First-principles data

compound & system & functional & remark & result \\
\hline
ligand redistribution WHCl5(g) + BH3(g) → WH2Cl4(g) + BH2Cl(g) & - & PW6B95-D3(BJ)//ωB97X-D3(BJ) (ωB97X-V for some structures) & not checked against measurements & enthalpy of the singlet transition state for step 2 of 2 relative to the separated reactants at 298 K -69.0 kJ/mol \\
ligand redistribution TiI4(g) + Ga(CH3)3(g) → Ti(CH3)I3(g) + Ga(CH3)2I(g) & - & r²SCAN-D4//ωB97X-D3(BJ) & not checked against measurements & enthalpy of the singlet transition state for step 1 of 2 relative to the separated reactants at 298 K 13.6 kJ/mol \\
the gas-phase abstraction MoO2Cl2 + GeH3 → MoO2Cl + GeH3Cl & - & r²SCAN-D4//ωB97X-D3(BJ) & the same calculation in ωB97M-V missed its lab check on activation energies; the saddle lies below the separated products; part of the path wasn't followed, so the barrier may be higher & transition-state enthalpy at 298 K (relative to the separated reactants, doublet path) -8.7 kJ/mol \\
formation of MoH(GeH3)Cl4 from MoCl4 and GeH4 by gas-phase oxidative addition & - & PBE0-D3(BJ)//ωB97X-D3(BJ) & the same calculation in ωB97M-V missed its lab check on activation energies; part of the path wasn't followed, so the barrier may be higher & enthalpy of the singlet transition state relative to the separated reactants at 298 K 121.0 kJ/mol \\
the gas-phase ligand exchange Rh(CH2CHCH2)3 + Al(N(CH3)2)3 → Rh(CH2CHCH2)2(N(CH3)2) + Al(CH2CHCH2)(N(CH3)2)2 & - & PBE0-D3(BJ)//ωB97X-D3(BJ) & not checked against measurements & enthalpy of the singlet transition state for step 1 of 2 relative to the separated reactants at 298 K 51.5 kJ/mol \\
the gas-phase ligand exchange Pt(acac)2 + BCl3 → Pt(acac)Cl + BCl2OC(CH3)(CHC(CH3)(O)) & acac: acetylacetonate & PW6B95-D3(BJ)//ωB97X-D3(BJ) & not checked against measurements & enthalpy of the singlet transition state for step 1 of 2 relative to the separated reactants at 298 K 30.0 kJ/mol \\